Relaxed structures from a DFT study of Mg on Ga's site at the Ga core of the 30° Shockley partial in GaSb (F-43m)

They can include metastable forms and reference structures, such as a clean host or a free molecule. Learned potentials proposed many of the starting structures, and made any amorphous part.

The defect in the perfect supercell (Ga287MgSb288, charge -1), relaxed in r2SCAN:
576
Lattice="22.5373 -21.2484 0 22.5373 21.2484 0 0 0 17.3492" pbc="T T T"
Sb 22.535 -18.593 0.001
Ga 25.038 -17.708 0.001
Sb 25.038 -15.052 0.001
Sb 17.528 -15.048 0.001
Ga 20.032 -14.163 0.001
Ga 27.541 -14.167 0.001
Sb 12.52 -11.508 0
Sb 20.032 -11.508 0
Sb 27.541 -11.512 0.002
Ga 15.024 -10.623 0
Ga 22.536 -10.624 0
Ga 30.045 -10.626 -0.001
Sb 15.024 -7.967 0
Sb 22.534 -7.968 0
Sb 30.019 -7.97 0.017
Ga 10.016 -7.081 0
Ga 17.527 -7.082 0
Ga 25.038 -7.084 0.001
Sb 10.016 -4.425 0
Sb 17.529 -4.426 0
Sb 25.043 -4.428 0
Ga 5.005 -3.541 0
Ga 12.52 -3.539 0
Ga 20.034 -3.542 0
Ga 27.55 -3.545 -0.001
Sb 5.007 -0.885 0
Sb 12.521 -0.884 0
Sb 20.035 -0.887 0
Sb 27.549 -0.888 0
Sb 35.048 -0.858 0.017
Sb 42.569 -0.888 -0.001
Ga 7.511 0.001 0
Ga 15.025 0.003 0
Ga 22.539 0 0
Ga 30.055 -0.004 -0.001
Ga 37.561 0.003 -0.001
Sb 7.512 2.656 0
Sb 15.026 2.658 -0.001
Sb 22.539 2.655 0
Sb 30.051 2.654 0
Sb 37.562 2.66 0.002
Ga 10.017 3.544 0.001
Ga 17.531 3.543 -0.001
Ga 25.043 3.541 0
Ga 32.553 3.545 0
Ga 40.065 3.545 0.001
Sb 10.018 6.198 -0.001
Sb 17.529 6.196 -0.001
Sb 25.042 6.197 0
Sb 32.553 6.201 0
Ga 12.522 7.098 -0.001
Ga 20.032 7.086 0
Ga 27.546 7.083 0
Ga 35.057 7.084 0
Sb 27.546 9.739 0
Ga 15.046 10.625 0.032
Ga 22.534 10.626 0
Ga 30.049 10.627 0
Sb 22.538 13.281 -0.001
Sb 30.05 13.282 0
Ga 17.535 14.145 0.032
Ga 25.04 14.165 -0.001
Sb 25.039 16.821 0
Ga 20.018 17.701 -0.001
Ga 22.533 21.246 0.001
Sb 15.068 13.249 0.06
Ga 21.281 -17.708 2.169
Sb 21.282 -15.051 2.17
Sb 28.798 -15.05 2.169
Ga 16.276 -14.163 2.169
Ga 23.786 -14.167 2.17
Sb 16.276 -11.507 2.169
Sb 23.786 -11.511 2.17
Sb 31.305 -11.507 2.167
Ga 11.268 -10.623 2.168
Ga 18.78 -10.622 2.169
Ga 26.29 -10.626 2.17
Sb 11.269 -7.967 2.168
Sb 18.779 -7.966 2.169
Sb 26.277 -7.97 2.176
Sb 33.814 -7.963 2.156
Ga 13.772 -7.081 2.168
Ga 21.284 -7.083 2.169
Ga 28.777 -7.086 2.179
Ga 36.34 -7.105 2.177
Sb 6.259 -4.425 2.168
Sb 13.772 -4.425 2.168
Sb 21.287 -4.428 2.168
Sb 28.801 -4.428 2.17
Sb 36.307 -4.437 2.156
Ga 38.809 -3.55 2.16
Ga 8.763 -3.54 2.168
Ga 16.276 -3.539 2.168
Ga 23.792 -3.543 2.168
Ga 31.312 -3.549 2.159
Sb 1.252 -0.885 2.169
Sb 8.764 -0.885 2.169
Sb 16.277 -0.884 2.168
Sb 23.792 -0.887 2.168
Sb 31.304 -0.889 2.17
Sb 38.812 -0.891 2.167
Ga 3.755 0.001 2.169
Ga 11.268 0.001 2.169
Ga 18.783 0 2.168
Ga 26.297 -0.002 2.168
Ga 33.801 0.019 2.179
Ga 41.314 -0.003 2.167
Sb 3.756 2.657 2.169
Sb 11.269 2.656 2.169
Sb 18.783 2.654 2.168
Sb 26.296 2.654 2.168
Sb 33.801 2.671 2.176
Sb 41.316 2.655 2.169
Ga 6.26 3.543 2.169
Ga 13.773 3.545 2.168
Ga 21.287 3.542 2.168
Ga 28.8 3.54 2.168
Ga 36.31 3.545 2.17
Sb 13.774 6.198 2.167
Sb 21.287 6.197 2.168
Sb 28.799 6.197 2.168
Sb 36.309 6.201 2.17
Ga 8.766 7.086 2.167
Ga 16.286 7.065 2.18
Ga 23.79 7.083 2.168
Ga 31.302 7.085 2.169
Sb 16.288 9.71 2.183
Sb 23.79 9.739 2.168
Sb 31.302 9.741 2.168
Ga 11.275 10.63 2.16
Ga 18.783 10.623 2.172
Ga 26.293 10.625 2.169
Sb 18.812 13.279 2.183
Sb 26.295 13.281 2.168
Ga 21.305 14.163 2.18
Ga 28.797 14.167 2.168
Sb 21.285 16.821 2.167
Ga 23.786 17.707 2.168
Sb 22.535 -18.593 4.338
Ga 25.039 -17.707 4.338
Sb 17.527 -15.051 4.338
Sb 25.04 -15.051 4.338
Ga 20.03 -14.165 4.338
Ga 27.545 -14.165 4.337
Sb 12.52 -11.507 4.338
Sb 20.03 -11.509 4.338
Sb 27.547 -11.509 4.338
Ga 15.024 -10.622 4.337
Ga 22.535 -10.624 4.338
Ga 30.053 -10.623 4.335
Sb 15.023 -7.966 4.337
Sb 22.53 -7.968 4.34
Sb 30.052 -7.968 4.336
Ga 10.018 -7.081 4.336
Ga 17.526 -7.081 4.337
Ga 25.032 -7.084 4.343
Ga 32.563 -7.09 4.326
Sb 10.016 -4.426 4.337
Sb 17.529 -4.425 4.337
Sb 25.043 -4.427 4.338
Sb 32.558 -4.431 4.334
Sb 40.064 -4.429 4.334
Ga 5.007 -3.54 4.338
Ga 12.52 -3.54 4.337
Ga 20.034 -3.542 4.336
Ga 27.55 -3.543 4.337
Ga 35.066 -3.549 4.327
Sb 5.008 -0.884 4.338
Sb 12.521 -0.885 4.337
Sb 20.035 -0.888 4.335
Sb 27.547 -0.886 4.338
Sb 35.057 -0.888 4.336
Sb 42.568 -0.887 4.337
Ga 7.512 0.002 4.338
Ga 15.025 0.002 4.337
Ga 22.54 -0.001 4.336
Ga 30.053 -0.004 4.337
Ga 37.561 -0.004 4.335
Sb 7.513 2.657 4.337
Sb 15.026 2.656 4.337
Sb 22.54 2.655 4.336
Sb 30.051 2.654 4.338
Sb 37.56 2.654 4.338
Ga 10.017 3.545 4.337
Ga 17.534 3.532 4.342
Ga 25.044 3.54 4.337
Ga 40.063 3.54 4.337
Ga 32.551 3.55 4.343
Sb 10.018 6.199 4.337
Sb 17.537 6.183 4.345
Sb 25.044 6.196 4.336
Sb 32.552 6.205 4.34
Ga 12.524 7.087 4.336
Ga 20.037 7.081 4.339
Ga 27.547 7.082 4.337
Ga 35.057 7.085 4.338
Sb 12.522 9.741 4.334
Sb 20.038 9.736 4.339
Sb 27.547 9.738 4.336
Ga 15.03 10.622 4.336
Ga 22.541 10.623 4.339
Ga 30.049 10.627 4.336
Sb 22.554 13.279 4.345
Sb 30.052 13.282 4.335
Ga 17.533 14.161 4.337
Ga 25.052 14.165 4.342
Sb 25.042 16.822 4.337
Ga 20.03 17.703 4.336
Ga 22.534 21.247 4.337
Sb 15.027 13.278 4.354
Ga 21.282 -17.708 6.506
Sb 21.283 -15.051 6.506
Sb 28.798 -15.05 6.506
Ga 16.275 -14.165 6.506
Ga 23.787 -14.166 6.506
Sb 16.275 -11.508 6.506
Sb 23.789 -11.51 6.506
Sb 31.304 -11.508 6.506
Ga 11.268 -10.621 6.506
Ga 18.778 -10.623 6.506
Ga 26.294 -10.624 6.506
Sb 11.268 -7.966 6.506
Sb 18.774 -7.967 6.506
Sb 26.294 -7.968 6.506
Sb 33.806 -7.967 6.506
Ga 13.771 -7.081 6.506
Ga 21.277 -7.082 6.506
Ga 28.803 -7.086 6.506
Ga 36.315 -7.087 6.506
Sb 6.261 -4.425 6.506
Sb 13.772 -4.425 6.506
Sb 21.285 -4.427 6.506
Sb 28.802 -4.429 6.506
Sb 36.308 -4.429 6.506
Ga 8.764 -3.539 6.506
Ga 16.276 -3.54 6.506
Ga 23.791 -3.542 6.506
Ga 31.31 -3.548 6.506
Ga 38.813 -3.548 6.506
Sb 1.251 -0.886 6.506
Sb 8.765 -0.884 6.506
Sb 16.278 -0.885 6.506
Sb 23.79 -0.886 6.506
Sb 31.304 -0.89 6.506
Sb 38.812 -0.889 6.506
Ga 3.754 0 6.506
Ga 11.269 0.003 6.506
Ga 18.785 -0.008 6.506
Ga 26.295 -0.001 6.506
Ga 33.81 -0.004 6.506
Ga 41.315 -0.003 6.506
Sb 18.788 2.644 6.506
Sb 3.755 2.656 6.506
Sb 11.27 2.658 6.506
Sb 26.295 2.655 6.506
Sb 33.805 2.655 6.506
Sb 41.316 2.654 6.506
Ga 6.26 3.543 6.506
Ga 13.775 3.544 6.506
Ga 21.29 3.538 6.506
Ga 28.799 3.54 6.506
Ga 36.309 3.54 6.506
Sb 13.774 6.198 6.506
Sb 21.291 6.194 6.506
Sb 28.798 6.197 6.506
Sb 36.309 6.197 6.506
Ga 8.767 7.085 6.506
Ga 16.281 7.079 6.506
Ga 23.794 7.08 6.506
Ga 31.299 7.091 6.506
Sb 16.279 9.734 6.506
Sb 23.795 9.736 6.506
Sb 31.3 9.745 6.506
Ga 11.274 10.626 6.506
Ga 18.782 10.624 6.506
Ga 26.297 10.623 6.506
Sb 18.786 13.28 6.506
Sb 26.307 13.279 6.506
Ga 21.29 14.164 6.506
Ga 28.806 14.167 6.506
Sb 21.284 16.821 6.506
Ga 23.787 17.706 6.506
Sb 22.535 -18.593 8.675
Ga 25.039 -17.707 8.674
Sb 17.527 -15.051 8.674
Sb 25.04 -15.051 8.675
Ga 20.03 -14.165 8.674
Ga 27.545 -14.165 8.675
Sb 12.52 -11.507 8.675
Sb 20.03 -11.509 8.674
Sb 27.546 -11.509 8.675
Ga 15.023 -10.622 8.675
Ga 22.534 -10.625 8.674
Ga 30.052 -10.623 8.676
Sb 15.023 -7.966 8.675
Sb 22.529 -7.969 8.672
Sb 30.051 -7.968 8.676
Ga 10.018 -7.081 8.676
Ga 17.526 -7.081 8.675
Ga 25.032 -7.084 8.669
Ga 32.563 -7.09 8.685
Sb 10.016 -4.426 8.675
Sb 17.529 -4.425 8.675
Sb 25.043 -4.428 8.674
Sb 32.558 -4.431 8.678
Sb 40.063 -4.429 8.678
Ga 5.007 -3.54 8.675
Ga 12.52 -3.54 8.675
Ga 20.034 -3.542 8.676
Ga 27.55 -3.543 8.675
Ga 35.066 -3.549 8.685
Sb 5.008 -0.884 8.675
Sb 12.521 -0.885 8.675
Sb 20.035 -0.888 8.677
Sb 27.547 -0.887 8.674
Sb 35.057 -0.888 8.676
Sb 42.568 -0.888 8.676
Ga 7.512 0.002 8.674
Ga 15.025 0.001 8.675
Ga 22.54 -0.001 8.676
Ga 30.053 -0.004 8.675
Ga 37.561 -0.004 8.677
Sb 7.513 2.657 8.675
Sb 15.026 2.656 8.675
Sb 22.54 2.655 8.676
Sb 30.051 2.654 8.674
Sb 37.56 2.654 8.675
Ga 10.017 3.545 8.675
Ga 17.534 3.531 8.671
Ga 25.044 3.54 8.676
Ga 40.063 3.54 8.675
Ga 32.551 3.55 8.669
Sb 10.018 6.199 8.676
Sb 17.537 6.182 8.667
Sb 25.044 6.196 8.676
Sb 32.552 6.205 8.672
Ga 12.524 7.087 8.676
Ga 20.037 7.081 8.672
Ga 27.547 7.082 8.675
Ga 35.057 7.086 8.674
Sb 12.522 9.741 8.678
Sb 20.038 9.736 8.672
Sb 27.547 9.738 8.676
Ga 15.03 10.622 8.675
Ga 22.541 10.622 8.672
Ga 30.049 10.627 8.676
Sb 15.027 13.278 8.659
Sb 22.554 13.278 8.667
Sb 30.052 13.283 8.677
Ga 17.533 14.161 8.675
Ga 25.052 14.166 8.671
Sb 25.042 16.822 8.675
Ga 20.029 17.703 8.676
Ga 22.534 21.247 8.675
Ga 21.281 -17.708 10.843
Sb 21.282 -15.052 10.843
Sb 28.798 -15.05 10.843
Ga 16.275 -14.163 10.843
Ga 23.785 -14.167 10.842
Sb 16.276 -11.507 10.843
Sb 23.785 -11.511 10.842
Sb 31.305 -11.507 10.845
Ga 11.268 -10.623 10.844
Ga 18.78 -10.622 10.843
Ga 26.289 -10.626 10.842
Sb 11.269 -7.967 10.844
Sb 18.779 -7.967 10.843
Sb 26.276 -7.97 10.836
Ga 13.772 -7.081 10.844
Ga 21.283 -7.083 10.843
Ga 28.777 -7.086 10.833
Ga 36.339 -7.104 10.834
Sb 6.259 -4.425 10.844
Sb 13.772 -4.425 10.844
Sb 21.286 -4.428 10.844
Sb 28.801 -4.429 10.842
Ga 8.763 -3.54 10.844
Ga 16.276 -3.539 10.844
Ga 23.792 -3.543 10.843
Sb 1.252 -0.885 10.843
Sb 8.764 -0.885 10.843
Sb 16.277 -0.884 10.844
Sb 23.792 -0.887 10.844
Sb 31.303 -0.889 10.842
Sb 38.812 -0.891 10.845
Ga 3.755 0.001 10.843
Ga 11.268 0.001 10.843
Ga 18.783 0 10.844
Ga 26.297 -0.002 10.844
Ga 33.801 0.019 10.834
Ga 41.314 -0.004 10.845
Sb 3.756 2.657 10.843
Sb 11.269 2.656 10.843
Sb 18.783 2.654 10.845
Sb 26.296 2.654 10.844
Sb 33.801 2.671 10.837
Sb 41.316 2.654 10.843
Ga 6.26 3.543 10.844
Ga 13.773 3.544 10.844
Ga 21.287 3.542 10.844
Ga 28.8 3.54 10.844
Ga 36.309 3.545 10.842
Sb 13.774 6.197 10.845
Sb 21.287 6.197 10.844
Sb 28.799 6.197 10.844
Sb 36.309 6.201 10.842
Ga 8.766 7.086 10.845
Ga 16.287 7.064 10.832
Ga 23.79 7.083 10.844
Ga 31.301 7.085 10.844
Sb 16.289 9.709 10.828
Sb 23.79 9.739 10.844
Sb 31.302 9.741 10.844
Ga 18.783 10.623 10.839
Ga 26.293 10.625 10.844
Sb 18.813 13.279 10.828
Sb 26.295 13.281 10.845
Ga 21.305 14.164 10.832
Ga 28.797 14.167 10.844
Sb 21.285 16.821 10.845
Ga 23.786 17.707 10.844
Sb 33.813 -7.964 10.856
Sb 36.307 -4.437 10.856
Ga 38.809 -3.55 10.851
Ga 31.312 -3.549 10.853
Ga 11.274 10.63 10.851
Sb 22.535 -18.593 13.012
Ga 25.038 -17.708 13.011
Sb 25.038 -15.052 13.011
Sb 17.528 -15.048 13.011
Ga 20.032 -14.164 13.011
Ga 27.541 -14.168 13.011
Sb 12.52 -11.508 13.012
Sb 20.032 -11.508 13.012
Sb 27.54 -11.512 13.01
Ga 15.024 -10.623 13.012
Ga 22.536 -10.624 13.012
Ga 30.045 -10.626 13.013
Sb 15.024 -7.967 13.012
Sb 22.534 -7.969 13.012
Sb 30.019 -7.97 12.995
Ga 10.016 -7.081 13.012
Ga 17.527 -7.082 13.012
Ga 25.037 -7.084 13.011
Ga 32.521 -7.104 13.024
Sb 10.016 -4.425 13.012
Sb 17.529 -4.426 13.012
Sb 25.043 -4.428 13.012
Sb 32.566 -4.437 13.015
Sb 40.058 -4.437 13.021
Ga 5.005 -3.541 13.012
Ga 12.52 -3.539 13.012
Ga 20.034 -3.542 13.012
Ga 27.55 -3.546 13.012
Ga 35.066 -3.506 13.024
Sb 5.007 -0.885 13.012
Sb 12.521 -0.884 13.012
Sb 20.035 -0.887 13.012
Sb 27.549 -0.888 13.012
Sb 35.048 -0.858 12.995
Sb 42.569 -0.888 13.013
Ga 7.511 0.001 13.012
Ga 15.025 0.003 13.012
Ga 22.539 -0.001 13.012
Ga 30.055 -0.004 13.013
Ga 37.561 0.003 13.013
Sb 7.512 2.656 13.012
Sb 15.026 2.658 13.013
Sb 22.539 2.655 13.012
Sb 30.051 2.654 13.012
Sb 37.562 2.66 13.01
Ga 10.017 3.544 13.011
Ga 17.531 3.543 13.013
Ga 25.043 3.541 13.012
Ga 32.553 3.545 13.012
Ga 40.065 3.545 13.011
Sb 10.018 6.198 13.013
Sb 17.53 6.196 13.014
Sb 25.042 6.197 13.012
Sb 32.553 6.201 13.012
Ga 12.522 7.097 13.013
Ga 20.032 7.086 13.012
Ga 27.546 7.083 13.012
Ga 35.057 7.084 13.012
Sb 12.526 9.749 13.021
Sb 20.031 9.74 13.013
Sb 27.546 9.739 13.012
Ga 15.046 10.624 12.979
Ga 22.534 10.625 13.012
Ga 30.049 10.627 13.012
Sb 15.067 13.249 12.951
Sb 22.538 13.281 13.014
Sb 30.05 13.282 13.012
Ga 17.535 14.145 12.979
Ga 25.04 14.165 13.013
Sb 25.039 16.821 13.013
Ga 20.019 17.701 13.013
Ga 22.533 21.246 13.011
Ga 21.289 -17.698 15.181
Sb 28.785 -15.065 15.181
Sb 21.287 -15.044 15.181
Ga 16.275 -14.165 15.181
Ga 23.79 -14.162 15.181
Sb 16.276 -11.509 15.181
Sb 23.789 -11.508 15.181
Sb 31.281 -11.539 15.18
Ga 11.268 -10.623 15.181
Ga 18.779 -10.623 15.181
Ga 26.293 -10.624 15.181
Ga 33.766 -10.624 15.18
Sb 11.269 -7.967 15.181
Sb 18.779 -7.968 15.181
Sb 26.288 -7.968 15.181
Sb 33.721 -7.999 15.18
Ga 13.772 -7.081 15.181
Ga 21.283 -7.083 15.181
Ga 28.794 -7.087 15.181
Mg 36.304 -7.082 15.18
Sb 6.26 -4.425 15.181
Sb 13.773 -4.426 15.181
Sb 21.286 -4.428 15.181
Sb 28.803 -4.429 15.18
Sb 36.309 -4.341 15.18
Ga 8.763 -3.539 15.181
Ga 16.277 -3.54 15.181
Ga 23.791 -3.543 15.18
Ga 31.313 -3.55 15.181
Ga 38.799 -3.507 15.18
Sb 1.247 -0.889 15.181
Sb 8.764 -0.884 15.181
Sb 16.277 -0.885 15.181
Sb 23.791 -0.887 15.181
Sb 31.305 -0.89 15.18
Sb 38.833 -0.858 15.181
Ga 3.75 -0.004 15.181
Ga 11.268 0.004 15.181
Ga 18.783 -0.001 15.181
Ga 26.297 -0.002 15.18
Ga 33.808 0.004 15.181
Ga 41.328 0.019 15.181
Sb 3.749 2.65 15.181
Sb 11.27 2.658 15.181
Sb 18.783 2.654 15.181
Sb 26.295 2.655 15.181
Sb 33.804 2.66 15.181
Sb 41.325 2.671 15.181
Ga 6.252 3.532 15.181
Ga 13.773 3.549 15.181
Ga 21.287 3.542 15.181
Ga 28.8 3.541 15.181
Ga 36.309 3.541 15.181
Sb 13.774 6.203 15.181
Sb 21.285 6.198 15.181
Sb 28.798 6.197 15.181
Sb 36.309 6.198 15.181
Ga 8.749 7.065 15.181
Ga 16.278 7.096 15.18
Ga 23.789 7.084 15.181
Ga 31.301 7.086 15.181
Sb 16.268 9.748 15.18
Sb 23.789 9.74 15.181
Sb 31.301 9.742 15.181
Ga 18.772 10.63 15.18
Ga 26.292 10.625 15.181
Sb 18.769 13.284 15.18
Sb 26.296 13.281 15.181
Ga 21.272 14.16 15.181
Ga 28.798 14.168 15.181
Sb 21.279 16.818 15.181
Ga 23.781 17.703 15.181
Ga 32.521 -7.104 17.337
Sb 32.566 -4.437 17.346
Sb 40.057 -4.436 17.34
Ga 35.066 -3.506 17.337
Sb 12.526 9.75 17.34
Sb 20.031 9.74 17.347
